formula	symmetry	system	method	remark	average distance from the dopant site to its 12 nearest neighbors [angstrom]
tetragonal AlPt3	P4/mbm, tetragonal	Na-on-Pt substitution (site 3 of 3), 8.33% Na-doped	DFT-r2SCAN	doubtful: the cells may differ in a second way, such as a distortion that only some of them made, so their differences needn't come from the stated change	2.821